Fe3CrO8 (Cmmm); r2SCAN; formation energy per atom -1.57 eV per atom
LiCa2RhH6 (P4/mmm, tetragonal); a learned potential, on a structure that the potential relaxed and DFT didn't; MLIP-relaxed volume (no DFT relaxation) 9.62 Å³ per atom; ΔEf with both energy and relaxation from an ML potential instead of DFT -0.523 eV per atom; ΔE_MLIP vs. competing phases (MLIP-relaxed, not DFT-relaxed) 66 meV atom⁻¹
Y2CoRu3 (R-3m, rhombohedral); r2SCAN; formation energy per atom -0.26 eV per atom
Li5BiO (Cmcm); r2SCAN; magnetic moment 0.00 μB per atom
Hf2TiO6 (Pbcn, orthorhombic); r2SCAN; magnetic moment 0.00 μB per atom
TcMn2B (I-4, tetragonal), double counting: fixed, bands: pbesol, kelvin: 600; PBEsol+DMFT at 600 K with a fixed double counting, paramagnetic; DMFT gap in the paramagnetic phase 0.0 eV; m*/m_DFT from DMFT 2.21; electronic specific heat coefficient γ per formula unit from dynamical mean-field theory 23.1 mJ/(mol K²); largest long-lived local moment of the paramagnet along a single axis from dynamical mean-field theory 1.21 μB; maximum DMFT instantaneous local moment √⟨m_z²⟩ 2.38 μB
ScTa3N6 (Ia-3, cubic); r²SCAN+rVV10; formation energy per atom -1.51 eV per atom
Pt3S2 (P-3m1, trigonal); r²SCAN+rVV10; formation energy per atom -0.12 eV per atom